Calculated properties

hexagonal TiNbN₂ in P6̄m2, #187; DFT-PBEsol; lattice constant a: 2.907 Å; lattice constant c: 5.521 Å; density: 6.936 g/cm³; mean distance to the nearest neighbour: 2.165 Å
monoclinic WMoTe₄ in Cm, #8, at 4 GPa; PBE+D3(BJ); lowest optical phonon at the zone centre (negative if imaginary): 74.23 cm⁻¹
monoclinic Ag₃Zn₃Sn₂ in Pm, #6, +0.5% biaxial strain in the (010) plane; DFT (r2SCAN); volume: 19.0 Å³ per atom
monoclinic Ru₃Ga₂Sb₂ in C2/m, #12; PET-OMat-S (machine-learned potential); volume: 19.1 Å³ per atom